Computed values

CaLa2AlO [P4/mmm] by DFT (PBEsol) (remark: without LO-TO splitting) -> ω_max(Γ) 347 cm⁻¹
orthorhombic SnCl3Br [Pmn21, #31], under 3 GPa by HSE06+D3 (remark: without LO-TO splitting) -> ω_max(Γ) 398 cm⁻¹
trigonal In2Cu3Ni [P-3m1, #164], (10-10) plane strained biaxially by -1.2% by r2SCAN meta-GGA (remark: without LO-TO splitting) -> ω_max(Γ) 203 cm⁻¹
orthorhombic TaK3S2Se2 [Fmm2, #42], fixed Rb3TaS2Se2 cell by DFT (PBEsol) (remark: without LO-TO splitting) -> ω_max(Γ) 422 cm⁻¹
tetragonal ZnMgSi2P4 [I-4, #82] by PET-MAD-S 1.6+D3(BJ) (machine-learned potential) (remark: without LO-TO splitting) -> ω_max(Γ) 478 cm⁻¹
trigonal Sn2As2Te5 [P-3m1, #164], (0001) plane strained biaxially by -2% by DFT-LDA (remark: doubtful: differences from other cells or methods may come from unequal k-meshes, smearings or other settings; without LO-TO splitting) -> ω_max(Γ) 188 cm⁻¹
Pd7Tl [I4/mmm] by DFT (PBEsol) (remark: without LO-TO splitting) -> ω_max(Γ) 212 cm⁻¹
BaCuZn2Ga [Imm2] by DFT (PBEsol) (remark: without LO-TO splitting) -> ω_max(Γ) 200 cm⁻¹
CsYCdI6 [P312] by PBE0-1/3 (remark: without LO-TO splitting) -> ω_max(Γ) 174 cm⁻¹
tetragonal In7PSb6 [I-4m2, #119] by PET-OMAD-S (machine-learned potential) (remark: without LO-TO splitting) -> ω_max(Γ) 265 cm⁻¹
rhombohedral GaInPdBa [R3m, #160] by DFT (PBEsol) (remark: without LO-TO splitting) -> ω_max(Γ) 176 cm⁻¹
orthorhombic Mn5As [Cmmm, #65], fixed Co5As cell by MACE-MPA-0 (machine-learned potential) (remark: without LO-TO splitting) -> ω_max(Γ) 219 cm⁻¹